Calculated properties

Calculations on a nanosheet of monoclinic AgP2VS6 (P2/c, monoclinic) (2 layers) with rVV10 (remark: not the ground state) yield a work function of 5.66 eV.
With HISS, we obtain for Ba2TiO4 (P21/c) a calculated widest gap near the Fermi level of 6.510 eV and a calculated gap between filled and empty levels of 6.510 eV.
With DFT (PBEsol), we obtain for a (110) film of Al2Se3 (about 7 Å thick) an electron affinity of 3.95 eV.
With r²SCAN+SOC, we obtain for trigonal AuAgCuIn (P3m1, trigonal) (remark: doubtful: it includes the strain energy of another functional's geometry) a formation energy of 0.06 eV per atom.
Calculations on triclinic ordered CuAlSeTe0.5S0.5 (P1, triclinic) with PET-OMat-S (machine-learned potential) yield a shear modulus (Hill average) of 27.42 GPa, a Young's modulus (Hill average) of 71.79 GPa, a highest zone-centre vibration of the computed cell of 379.2 cm⁻¹, an energy of mixing from CuAlSeTe and CuAlSeS in the Cc structure of 16.60 meV/atom, a Poisson's ratio (Hill average) of 0.309 and a longitudinal speed of sound in a polycrystal of 4.650 km/s.
Calculations on wurtzite silicon carbide with DFT (r2SCAN) yield an elastic constant C44 of 165.7 GPa, a Poisson's ratio (Hill average) of 0.157, a longitudinal speed of sound in a polycrystal of 12.42 km/s, a transverse speed of sound in a polycrystal of 7.924 km/s and an elastic Debye temperature of 1191 K. In experiments on SiC (3C, F-43m), the Debye temperature is 1200 K. In experiments on SiC (phase not stated), the longitudinal speed of sound is 11.73 km/s (ultrasonic) and the transverse speed of sound is 7485 m/s (ceramic). In experiments on SiC (α (mainly 6H), P63mc), the Poisson's ratio is 0.16 (ceramic, hot-pressed, Al-based sintering aid, ultrasonic wave speeds).
With DFT (PBEsol), we obtain for monoclinic In3Ga2Sn2 (100) (C2/m, monoclinic) (15.3 Å film) a calculated band gap of 0.00 eV.
With DFT (r2SCAN), we obtain for the (110) surface of MgNb2Ir3 (P4/mmm) (8.2 Å film) (remark: doubtful) a density of states within about 0.2 eV of the Fermi level of 0.606 states/eV per atom.
Calculations on Nb2Mn2FeAl (Cmcm) with DFT (r2SCAN) yield a mean distance from Fe to its 12 nearest neighbours of 2.673 Å.
With DFT (r2SCAN), we obtain for a S_O center (site 3 of 3) in monoclinic LiRuPb2O6 (P21/c, monoclinic) (1 in 24) a density of states within about 0.4 eV of the Fermi level of 0.198 states/eV per atom, a spin polarisation near the Fermi level of 8.63 %, a net spin moment of the cell of 6.156 μB and a largest spin moment on one atom of 1.255 μB.
With DFT (r2SCAN), we obtain for Hf4NiSi (P4/mcc) a density of states within about 0.4 eV of the Fermi level of 0.890 states/eV per atom.
With DFT (r2SCAN), we obtain for tetragonal YRuSi (100) (P4/nmm, tetragonal) (10.4 Å film) a density of states within about 0.2 eV of the Fermi level of 0.817 states/eV per atom.
Calculations on Si substituting for P (next to 4 Al) in In3Al3P2As4 (P3m1) (1 in 6) with DFT-LDA (remark: doubtful: it includes the strain energy of another functional's geometry) yield a substitution energy of 1.98 eV.
Calculations on a neutral V_As center (site 1 of 6) in triclinic ordered In0.125Ga0.875P0.25As0.75 (P1, triclinic) (32-atom cell, from the pure elements) with PET-MAD-S 1.6 (machine-learned potential) yield a formation energy of 2.88 eV.
With DFT (PBEsol), we obtain for a neutral O interstitial in SrAu4ZnIn (I-4m2) (28-atom cell) a density of states within about 0.4 eV of the Fermi level of 0.300 states/eV per atom.
With BEEF-vdW, we obtain for the (100) surface of Cd2Zn3S2Se3 (Imm2) (4.0 Å film) an electron affinity of 3.87 eV.
Calculations on a neutral Pt_Mn center in tetragonal MnPt4Pd3 (I4/mmm, tetragonal) (32-atom cell) with DFT (PBEsol) yield a density of states within about 0.4 eV of the Fermi level of 1.281 states/eV per atom, a spin polarisation near the Fermi level of 12.72 % and a largest spin moment on one atom of 3.725 μB.
With DFT (r2SCAN), we obtain for trigonal ordered AgZnIn0.25Ga0.75 (P3m1, trigonal) a bulk modulus of 80 GPa.
With TM, we obtain for the (100) surface of IrB2 (Pmmn) (4.7 Å film) a surface energy of 2.49 J/m².
With r²SCAN+rVV10, we obtain for a neutral V_Cl center in cesium silver iron chloride double perovskite (40-atom cell) (remark: not the ground state) a net spin moment of the cell of 19 μB.
Calculations on trigonal Tl2ZrF6 (10-10) (P-3m1, trigonal) (15.8 Å film) with hybrid DFT (HSE06) yield an ionization potential of 8.07 eV.
Calculations on SrPd4Bi2 (I4/mcm) with PET-OMat-S (machine-learned potential) yield a shear modulus (Hill average) of 13.31 GPa, a Young's modulus (Hill average) of 37.84 GPa, an elastic constant C11 of 101.0 GPa, an elastic constant C12 of 60.42 GPa, an elastic constant C13 of 72.55 GPa and an elastic constant C33 of 118.6 GPa.
With r²SCAN+SOC, we obtain for hexagonal BaPdAs (11-20) (P-6m2, hexagonal) (8.6 Å film) a density of states within about 0.2 eV of the Fermi level of 0.708 states/eV per atom.
Calculations on Zn substituting for Ta in TaS2 (R-3m) (1 in 8) with rVV10 yield a lattice constant a of 3.451 Å, a lattice constant c of 35.62 Å, a mean distance from the doped site to its 6 nearest neighbours of 2.510 Å and a change in volume per atom of 1.119 %.